Simulation summary

compound & symmetry & case & theory & lowest zone-center optical phonon frequency (negative if imaginary) [cm^-1] \\
\hline
Mo2V3 & R-3m & -1.5% strain applied along the [0001] axis & PET-OMat-S (machine-learned potential) & 197.9 \\